DFT results

Chlorine at the oxygen position in Sc2AsO (space group #166) (14.3% Cl substitution) was studied in r2SCAN, where its lattice constant a equals 3.574 Å, its lattice constant c equals 17.35 Å, its mean distance from the doped site to its 6 nearest neighbours equals 2.659 Å and its change in volume per atom equals 3.713 %.